First-principles data

Q: What does HSE give for Mg4HgS2Te3 (Cm)?
A: The computed min. direct gap is 2.097 eV.